Pd5Cu4 (110) in I4/mmm, tetragonal, 5.7 Å thick film
functional: PBEsol
calculated electronic band gap: 0.00 eV

NiCu3 in I4/mmm, (100) surface, 5.3 Å film
functional: HISS
calculated electronic band gap: 0.00 eV
experiment: bulk Cu0.75Ni0.25 (alloy, Fm-3m): band gap 0 eV (metallic, no gap)

Ti2Pt2In (100) in P4/mbm, tetragonal, 7.4 Å thick film
functional: PBEsol+DMFT
calculated electronic band gap: 0.00 eV

SrZn, (001) surface slab, ~12 Å thick, outermost Zn replaced by Si
functional: optPBE-vdW
calculated electronic band gap: 0.00 eV